ScTaS2 (scandium tantalum sulfide) (space group P-3m1), +4.5% biaxial strain in the (11-20) plane by r2SCAN (remark: doubtful) → density of states within about 0.2 eV of the Fermi level 0.220 states/eV per atom, mean Fermi velocity 3.262 10⁵ m/s